formula & space group & case & theory & remark & result \\
\hline
SnKH & Ama2, No. 40 & - & PET-OMAD-S (machine-learned potential) & - & lowest zone-center optical phonon frequency (negative if imaginary) 51.68 1/cm \\
rhombohedral La1 Rb1 S2 & R$\bar{3}$m & - & DFT-LDA & - & lowest zone-center optical phonon frequency (negative if imaginary) 75.82 1/cm \\
GaPt$_{2}$Zr$_{2}$Sb & I-42d, No. 122 & at 1 GPa & DFT (PBEsol) & - & lowest zone-center optical phonon frequency (negative if imaginary) 98.59 1/cm \\
Zn3Se2Te & C222 & - & DFT (PBEsol) & - & lowest zone-center optical phonon frequency (negative if imaginary) 56.70 1/cm \\
TlLi$_{2}$SbBr$_{6}$ & R-3, No. 148 & - & GAM & - & lowest zone-center optical phonon frequency (negative if imaginary) 27.86 1/cm \\
ZnBe$_{6}$S$_{2}$Se$_{5}$ & R3m, No. 160 & - & r2SCAN meta-GGA & - & lowest zone-center optical phonon frequency (negative if imaginary) 45.41 1/cm \\
TaNb3Se2 & P4mm & +3% biaxial strain in the (001) plane, other dimensions held & rVV10 & - & lowest zone-center optical phonon frequency (negative if imaginary) 45.99 1/cm \\
MgScTiCSn & Pmmm, No. 47 & uniaxial ε_[010] = +2.25%, ε$_{⊥}$ = 0 & DFT (PBEsol) & - & lowest zone-center optical phonon frequency (negative if imaginary) 121.3 1/cm \\
InGaCaS$_{4}$ & P4/nbm, No. 125 & - & DFT (PBEsol) & - & lowest zone-center optical phonon frequency (negative if imaginary) 55.71 1/cm; ε$_{∞}$ (isotropic average) 6.386; zero-frequency electronic refractive index (directional average) 2.527; double refraction (n$_{e}$ − n$_{o}$) 0.335 \\
Al$_{3}$PdSr & I4mm, No. 107 & +3.38% shear deformation between [001] and [110] & DFT (PBEsol) & - & lowest zone-center optical phonon frequency (negative if imaginary) 101.8 1/cm \\
PbTe$_{2}$ & I4/mcm, No. 140 & +4.5% shear deformation between [110] and [001] & GFN1-xTB (tight binding) & - & lowest zone-center optical phonon frequency (negative if imaginary) -54.90 1/cm \\
GaIn$_{2}$Sc$_{4}$N$_{7}$ & R3m, No. 160 & - & DFT (PBEsol) & - & lowest zone-center optical phonon frequency (negative if imaginary) 66.30 1/cm; ε$_{∞}$ (isotropic average) 9.757; Tr(κ$_{L}$)/3 at 300 K 6.621 W/m-K; 300 K lattice thermal conductivity (LTC) transverse to the c axis 7.592 W/m-K; orientation-averaged phonon thermal conductivity at 300 K for isotopically pure material 6.630 W/m-K; zero-frequency electronic refractive index (directional average) 3.124 \\
Si$_{4}$C$_{3}$Ge & P-43m, No. 215 & at 3 GPa & r2SCAN meta-GGA & metallic, and in good metals electrons carry most of the heat; the lattice part leaves out scattering by electrons, so may be too high & lowest zone-center optical phonon frequency (negative if imaginary) 214.5 1/cm; Tr(κ$_{L}$)/3 at 300 K 75.53 W/m-K; orientation-averaged phonon thermal conductivity at 300 K for isotopically pure material 88.92 W/m-K \\
ordered CaSn$_{0.5}$Ge$_{0.5}$S$_{2}$ & P2/m, No. 10 & at the lattice parameters of Ca$_{2}$SnGeSe$_{4}$ & DFT (PBEsol) & - & lowest zone-center optical phonon frequency (negative if imaginary) -91.73 1/cm \\
ordered Cd$_{0.25}$Hg$_{0.25}$Zn$_{0.5}$Se & P-42m, No. 111 & - & HSE06 hybrid DFT & - & lowest zone-center optical phonon frequency (negative if imaginary) 35.18 1/cm \\
Ga3Al2N4P & Cm & - & r2SCAN meta-GGA & - & lowest zone-center optical phonon frequency (negative if imaginary) 112.4 1/cm \\